compound; symmetry; case; method; result
AgAlTe2; I-42d; -; PBEsol, with HSE06's band energies; "momentum relaxation time of holes 55 fs; hole mobility along c, where the crystal is tetragonal, trigonal or hexagonal 250 cm²/(V s); hole mobility from full matrix elements, along the best axis 250 cm²/(V s); size of the Seebeck coefficient with 10¹⁸ holes per cm³, by that model 380 μV/K; holes' density-of-states mass on HSE06's bands 0.54 mₑ; electron mobility in the basal plane, where the crystal is tetragonal, trigonal or hexagonal 1200 cm²/(V s)"
zinc-blende ZnS; F-43m; -; PBEsol, with HSE06's band energies; "momentum relaxation time of holes 23 fs; hole mobility from full matrix elements, along the best axis 47 cm²/(V s); size of the Seebeck coefficient with 10¹⁸ holes per cm³, by that model 510 μV/K; holes' density-of-states mass on HSE06's bands 1.48 mₑ; weighted electron mobility, the mobility times the density-of-states mass to the power 3/2 40 cm²/(V s); weighted hole mobility, the mobility times the density-of-states mass to the power 3/2 83 cm²/(V s)"
Sc2O2S; P63/mmc; -; PBEsol, with HSE06's band energies; "momentum relaxation time of holes 18 fs; hole mobility along c, where the crystal is tetragonal, trigonal or hexagonal 4 cm²/(V s); hole mobility from full matrix elements, along the best axis 43 cm²/(V s); size of the Seebeck coefficient with 10¹⁸ holes per cm³, by that model 490 μV/K; holes' density-of-states mass on HSE06's bands 1.46 mₑ; electron mobility in the basal plane, where the crystal is tetragonal, trigonal or hexagonal 83 cm²/(V s)"
CuAu-ordered Ga0.5Al0.5As; -; carriers: both; PBEsol, with HSE06's band energies; "momentum relaxation time of holes 76 fs; size of the Seebeck coefficient with 10¹⁸ holes per cm³, by that model 410 μV/K; acoustic phonons' share of the holes' resistance, to the nearest 5% 20 %; holes' density-of-states mass on HSE06's bands 0.59 mₑ; ambipolar mobility 451 cm²/(V s)"